Calculations on Y6Ir2Ga (space group Immm) with r2SCAN meta-GGA yield a nearest-neighbour Ir–Ir distance of 2.62 Å, an Y–Ir nearest-neighbor distance of 2.74 Å and an Y–Ga nearest-neighbor distance of 3.10 Å. With r2SCAN+rVV10, we obtain for SnIn$_4$AgSe$_8$ (space group R3m) an Ag–Se nearest-neighbor distance of 2.60 Å, an In–Se nearest-neighbor distance of 2.63 Å and a Sn–Se nearest-neighbor distance of 2.73 Å. Calculations on Ga$_2$Zn$_8$Pt (space group C2/m) with r2SCAN meta-GGA yield a nearest-neighbour Zn–Zn distance of 2.53 Å, a Pt–Zn nearest-neighbor distance of 2.54 Å and a Zn–Ga nearest-neighbor distance of 2.60 Å. With r2SCAN meta-GGA, we obtain for Ca$_2$GeSi (space group Amm2) a Ge–Si nearest-neighbor distance of 2.51 Å, a Ca–Si nearest-neighbor distance of 3.09 Å and a Ca–Ge nearest-neighbor distance of 3.10 Å. Calculations on 2H-Ni$_7$Ce$_2$ with r2SCAN meta-GGA yield a nearest-neighbour Ni–Ni distance of 2.44 Å and a Ce–Ni nearest-neighbor distance of 2.79 Å. Calculations on KCs$_3$As$_2$O$_5$ (space group Cm) with r2SCAN meta-GGA yield an As–O nearest-neighbor distance of 1.73 Å, a K–O nearest-neighbor distance of 2.66 Å and a Cs–O nearest-neighbor distance of 3.04 Å. With r2SCAN meta-GGA, we obtain for Pt$_3$PdMo$_2$ (space group Pmm2) a Pd–Pt nearest-neighbor distance of 2.70 Å, a nearest-neighbour Pt–Pt distance of 2.73 Å, a Mo–Pt nearest-neighbor distance of 2.75 Å and a nearest-neighbour Mo–Mo distance of 2.76 Å. Calculations on ScCeSi$_3$ (space group Cmcm) with r2SCAN meta-GGA yield a nearest-neighbour Si–Si distance of 2.32 Å, a Sc–Si nearest-neighbor distance of 2.73 Å and a Ce–Si nearest-neighbor distance of 3.05 Å. With r2SCAN meta-GGA, we obtain for Cu$_2$Pd$_6$Si (space group P4$_2$/mnm) a Pd–Si nearest-neighbor distance of 2.47 Å and a Pd–Cu nearest-neighbor distance of 2.55 Å. With r2SCAN+rVV10, we obtain for Sr2LaInSe4 (space group P2/m) a La–Se nearest-neighbor distance of 3.00 Å, a Sr–Se nearest-neighbor distance of 3.07 Å and an In–Se nearest-neighbor distance of 3.15 Å. Calculations on RhFeZrSi$_2$ (space group I$\bar{4}$m2) with r2SCAN meta-GGA yield a Fe–Si nearest-neighbor distance of 2.33 Å, a Rh–Si nearest-neighbor distance of 2.33 Å and a Zr–Si nearest-neighbor distance of 2.97 Å. Calculations on C10H12AgF4N2NbO3 (space group Cmme) with r2SCAN+rVV10 yield a Nb–F nearest-neighbor distance of 1.93 Å and an Ag–N nearest-neighbor distance of 2.12 Å.